Calculated properties

According to r²SCAN+rVV10, amorphous SiO2-Na2O (molar ratio 67.5:32.5) (remark: a learned potential made the glass) has a phonon heat capacity Cv(500 K) in the harmonic approximation of 1.03 J g⁻¹ K⁻¹ and a phonon heat capacity Cv(600 K) in the harmonic approximation of 1.08 J g⁻¹ K⁻¹.